Computed values

Within r²SCAN shifted to the HSE06 gap + SOC, Cl6 Fr2 Po1 in Fm-3m, #225 is found to have an energy at which direct absorption first reaches 10 per micrometre of 3.33 eV, a linear absorption coefficient (direct transitions, 589 nm) of 0.00 per μm and an ideal PCE at 0.5 μm absorber thickness (direct transitions only) of 1.9 %.
As4 Cu1 Ir3 Sr2 in P-4m2, #115 was studied in DFT-r2SCAN, where its average net Bader charge per Sr atom equals 1.41 e, its average net Bader charge per Ir atom equals -0.72 e, its average net Bader charge per Cu atom equals 0.18 e and its average net Bader charge per As atom equals -0.21 e.
Within DFT-r2SCAN, Ag5 Ga12 Zn2 in C2/m, #12 is found to have a per-atom electron population of the occupied Ag(4d) states of 9.7, an occupied Ag 4d band center relative to the Fermi level of -5.63 eV, a per-atom electron population of the occupied Zn(3d) states of 10, an occupied Zn 3d band center relative to the Fermi level of -7.56 eV, a per-atom electron population of the occupied Ga(4s) states of 1.3 and an occupied Ga 4s band center relative to the Fermi level of -6.00 eV.
LaMg2TaN4 in Pmn21 was studied in r²SCAN shifted to the HSE06 gap, where its energy at which direct absorption first reaches 1 per micrometre equals 4.16 eV, its calculated absorption onset relative to the band gap equals 0.73 eV, its energy at which direct absorption first reaches 10 per micrometre equals 4.47 eV, its linear absorption coefficient (direct transitions, 589 nm) equals 0.00 per μm and its ideal PCE at 0.5 μm absorber thickness (direct transitions only) equals 0.0 %.
Within DFT-r2SCAN, Y2BiNpO8 in Cmmm is found to have a valence-band separation Ev1 − Ev2 within the VBM spin channel of 0.14 eV.
Within DFT-r2SCAN, Mg8 Pt6 Sb1 in R-3, #148 is found to have a ρλ along the worst axis of 23.8 ×10⁻¹⁶ Ω m².
Ba1 N4 Sm1 Tc1 in P2₁/m, #11 was studied in r²SCAN shifted to the HSE06 gap (remark: 4f levels left out), where its calculated absorption onset relative to the band gap equals 0.37 eV, its energy at which direct absorption first reaches 10 per micrometre equals 3.44 eV, its linear absorption coefficient (direct transitions, 589 nm) equals 0.00 per μm and its ideal PCE at 0.5 μm absorber thickness (direct transitions only) equals 4.2 %.
Within DFT-r2SCAN, Au1 Mg4 Pd2 Rh1 in R-3m, #166 is found to have an electronic DOS at the Fermi energy of 0.42 per eV per atom.
Within DFT-r2SCAN, NaCaAlSi2O7 in Cmm2 is found to have an energy separation ΔE to the next valence band of 0.02 eV.
Within DFT-r2SCAN, Ga1 Ge2 Nb5 in I4/mcm, #140 is found to have a Vzz(Ga) of 2.09 ×10²¹ V/m², an asymmetry parameter of the electric field gradient at Ga of 0.00, an abs(CQ) for Ga of 8.66 MHz, a maximum gallium nuclear quadrupole resonance (NQR) frequency of 4.33 MHz, a Vzz(Ge) of 7.91 ×10²¹ V/m² and an asymmetry parameter of the electric field gradient at Ge of 0.47.
Within DFT-HSE06, Ag2 Ba1 Sn2 Sr2 in R-3m, #166 is found to have a calculated band gap with SOC of 0.00 eV.
Within DFT-HSE06, K3Li2HgF9 in P-3m1 is found to have a calculated Eg^dir of 1.28 eV and a calculated band gap with SOC of 1.22 eV.
Within DFT-r2SCAN, Ca4 Ir1 in I4₁/amd, #141 is found to have a Vzz(Ca) of -2.45 ×10²¹ V/m², an asymmetry parameter of the electric field gradient at Ca of 0.32, an abs(CQ) for Ca of 2.42 MHz and a maximum calcium nuclear quadrupole resonance (NQR) frequency of 0.513 MHz.
Within DFT-r2SCAN, B1 In2 Pt2 Rh4 in I4/mmm, #139 is found to have a per-atom electron population of the occupied Rh(4d) states of 8.3, an occupied Rh 4d band center relative to the Fermi level of -2.43 eV, a per-atom electron population of the occupied Pt(5d) states of 8.9, an occupied Pt 5d band center relative to the Fermi level of -3.64 eV, a per-atom electron population of the occupied In(5s) states of 1.1 and an occupied In 5s band center relative to the Fermi level of -6.36 eV.
Ba3 Fe2 O9 Sn1 in P-3m1, #164 was studied in r²SCAN+U, where its minimum iron–oxygen bond distance d_min equals 1.96 angstrom, its minimum tin–oxygen bond distance d_min equals 2.07 angstrom and its minimum barium–oxygen bond distance d_min equals 2.82 angstrom.
Within DFT-r2SCAN, Nb2 Pt1 Sn1 in P4/mmm, #123 is found to have a bulk modulus of 191 GPa.
Cu2 Se4 Si1 Sr1 in I222, #23 was studied in r²SCAN shifted to the HSE06 gap, where its calculated absorption onset relative to the band gap equals 1.02 eV, its energy at which direct absorption first reaches 10 per micrometre equals 3.07 eV, its linear absorption coefficient (direct transitions, 589 nm) equals 0.68 per μm and its ideal PCE at 0.5 μm absorber thickness (direct transitions only) equals 15.9 %.
Within DFT-r2SCAN, Cu2AgGa8 in C2/m is found to have a V/N of 17.4 Å3/atom.
Cu3 Se4 in C2/m, #12 was studied in DFT-r2SCAN, where its bulk modulus equals 77 GPa.
Within r²SCAN+rVV10 shifted to the HSE06 gap, C₆H₅N₂Cl in P-1, #2 is found to have a 589 nm refractive index along an indicatrix axis inclined at 38° to b of 1.59, a refractive index at 589 nm in a direction 49° from the a axis of 1.94 and an index of refraction at 589 nm for light polarized 19° from the c-axis of 2.08.
Within r²SCAN+U, Ca2TaWO6 in R3 is found to have a Vzz(Ta) of 2.88 ×10²¹ V/m², an asymmetry parameter of the electric field gradient at Ta of 0.00, an abs(CQ) for Ta of 221 MHz, a maximum tantalum nuclear quadrupole resonance (NQR) frequency of 47.4 MHz, a Vzz(W) of 4.50 ×10²¹ V/m² and an asymmetry parameter of the electric field gradient at W of 0.00.
Measurements on MnCoSb (F-43m) find a saturation moment per atom of 1.33 μB (C1b). half-Heusler MnCoSb in F-43m was studied in r²SCAN + SOC, where its spin magnetization μ₀M equals 0.72 T.
CsTcH2Br8 in P-1 was studied in r²SCAN+rVV10, where its effective electron mass at 3° to the a direction equals 0.79 m₀, its conduction-band effective mass at 17° from the normal to the (001) plane equals 10 m₀ and its effective mass of electrons (17° from the normal to the a–c plane) equals 29 m₀.
Cs1 Cu1 I4 Sr1 in P2₁/m, #11 was studied in r²SCAN+rVV10, where its minimum copper–iodine bond distance d_min equals 2.59 angstrom, its minimum strontium–iodine bond distance d_min equals 3.22 angstrom and its minimum cesium–iodine bond distance d_min equals 3.68 angstrom.
Within DFT-r2SCAN, K3 Np1 O8 P2 in P2₁/m, #11 is found to have a saturation magnetization of 0.23 T.
Within DFT-r2SCAN, Ti2NiPdCu2Al2 in P-4m2 is found to have a per-atom electron population of the occupied Cu(3d) states of 9.7, an occupied Cu 3d band center relative to the Fermi level of -3.57 eV, a per-atom electron population of the occupied Al(3p) states of 2.8 and an occupied Al 3p band center relative to the Fermi level of -3.33 eV.
Within DFT-r2SCAN, Cr3 Fe1 Ti2 in R-3m, #166 is found to have an unscreened free-electron (Drude) plasma energy of 3.84 eV, an energy of the lowest-lying plasmon of 10.34 eV, a fraction of incident sunlight absorbed by an opaque specimen of 38 %, a visible light transmittance of a 10 nm film of 13 % and an absorptive part ε2 of the interband dielectric function averaged from 800 to 2500 nm of 42.
Bi1 N1 Zr3 in Cmcm, #63 was studied in DFT-r2SCAN (remark: metallic, and in good metals electrons carry most of the heat), where its Pugh's ductility index (B/G) equals 2.45, its longitudinal acoustic velocity equals 4.82 km s⁻¹, its transverse wave speed cT equals 2.48 km s⁻¹, its average speed of sound equals 2.78 km s⁻¹, its Debye characteristic temperature equals 310 K and its amorphous limit of the lattice thermal conductivity equals 0.77 W/m·K.
Within DFT-r2SCAN, Au1 Pd1 Rh1 V1 in P4mm, #99 is found to have a per-atom electron population of the occupied V(3d) states of 3.7, an occupied V 3d band center relative to the Fermi level of -2.31 eV, a per-atom electron population of the occupied Rh(4d) states of 8.3, an occupied Rh 4d band center relative to the Fermi level of -2.89 eV, a per-atom electron population of the occupied Pd(4d) states of 9.3 and an occupied Pd 4d band center relative to the Fermi level of -3.17 eV.
Ge3 La5 Ni1 in P6₃/mcm, #193 was studied in DFT-r2SCAN, where its wavelength of the reflectance dip equals 590 nm and its dip reflectivity R_dip equals 48 %.
Ag4 Ba2 Sb3 Sn1 in P-4m2, #115 was studied in r²SCAN+rVV10, where its ε2 at 0.5 eV excluding the intraband (Drude) term equals 78, its ε2 at 0.75 eV excluding the intraband (Drude) term equals 30, its ε2 at 1 eV excluding the intraband (Drude) term equals 17, its ε2 at 1.25 eV excluding the intraband (Drude) term equals 11, its ε2 at 1.5 eV excluding the intraband (Drude) term equals 7.0 and its ε2 at 2 eV excluding the intraband (Drude) term equals 9.2.
Cl6 Ga1 Na1 Pa1 in P-31c, #163 was studied in r²SCAN+rVV10, where its saturation magnetization equals 0.044 T.